DFT results

| Compound | System | Functional | Remark | m$_{spin}$(coated FM slab) − m$_{spin}$(uncoated FM slab) [μB per molecule] |
|---|---|---|---|---|
| bare Ni(111) | ordered monolayer of the amine C12H27N (R-NH2 → RNH2*, R = dodecyl), 4.81 molecules per nm², 1 per cell | optB88-vdW on rev-vdW-DF2 geometries | not checked against measurements; uncertain by about 0.2 μB | -0.2 |
| clean Co(0001) | ordered monolayer of the thiol C11H22S (R-SH → RS* + ½ H2, R = undec-10-enyl), 3.81 molecules per nm², 1 per cell | r2SCAN+rVV10 on rev-vdW-DF2 geometries | not checked against measurements; uncertain by about 0.2 μB | 0.1 |